DFT results

Crystal; Space group; Case; Theory; WF [eV]
Ca3Ni2Ga3(010) slab; C2/m, no. 12; 8.2 Å thick layer; DFT (PBEsol); 2.76